First-principles data

the gas-phase dissociative electron attachment e⁻ + GeMe(vinyl) → Ge(vinyl)⁻ + CH3 / B2GP-PLYP-D3(BJ)//ωB97X-D3(BJ) (remark: not checked against measurements) / thermochemical threshold at 0 K: 1.74 eV
gas-phase EI fragmentation of Fe(allyl) giving [allyl]⁺ + Fe + 2e⁻ / CCSD(T)//ωB97X-D3(BJ) (remark: not checked against measurements; a ground state's spin is unsure) / thermochemical threshold at 0 K: 9.42 eV
gas-phase dissociative ionization e⁻ + SnCl3(NHMe) → SnCl3 + NHMe⁺ (rearranged) + 2 e⁻ / r2SCAN-D4//ωB97X-D3(BJ) (remark: not checked against measurements) / thermochemical threshold at 0 K: 8.63 eV
the gas-phase dissociative ionization e⁻ + IrCp(PH3) → IrCp⁺ + PH3 + 2 e⁻ / B2GP-PLYP-D3(BJ)//ωB97X-D3(BJ) (remark: not checked against measurements) / thermochemical threshold at 0 K: 8.89 eV
dissociative ionization of gas-phase Nb(O)H3 by electron impact to give NbH3⁺ + O + 2e⁻ / r2SCAN-D4//ωB97X-D3(BJ) (remark: not checked against measurements) / thermochemical threshold at 0 K: 16.16 eV
the gas-phase ion-pair formation e⁻ + AlMe(OiPr) → AlMe⁺ + OiPr⁻ + e⁻ / PBE0-D3(BJ)//ωB97X-D3(BJ) (remark: not checked against measurements) / thermochemical threshold at 0 K: 9.41 eV
gas-phase ion-pair dissociation e⁻ + GeFCl → GeCl⁺ + F⁻ + e⁻ / PBE0-D3(BJ)//ωB97X-D3(BJ) (remark: not checked against measurements) / thermochemical threshold at 0 K: 9.50 eV
dissociation of an isolated IrH2F2 molecule into IrHF2 and H⁻ upon capture of a free electron / r2SCAN-D4//ωB97X-D3(BJ) (remark: not checked against measurements) / thermochemical threshold at 0 K: 1.87 eV